Simulation summary

r2SCAN gives the (100) surface of Mg3Rh4As (I4/mmm) a workfunction of 4.33 eV.
r2SCAN gives the (10-11) surface of Ba12MgAu7 (R-3) a workfunction of 2.32 eV.
r2SCAN predicts that a (112)-oriented surface of orthorhombic Ge1 Nb1 Ni1 (Pnma, no. 62) (spin-paired calculation) has a workfunction of 4.65 eV.
r2SCAN predicts that the (103) surface of Ac3P2S (Immm) has a workfunction of 2.30 eV.